{"formula": "tetragonal BaO₃Ti", "case": "+1% uniaxial strain along [100]", "measured": "BaO3Ti (P4mm): electron mass 6.5 m_e (n-type)", "xc": "GLLB-SC", "conduction-band effective mass [mₑ]": 0.83}
{"formula": "Sc2Ge2Te5", "sg": "P-3m1", "xc": "hybrid DFT (HSE06)", "calculated minimum direct band gap [eV]": 1.110}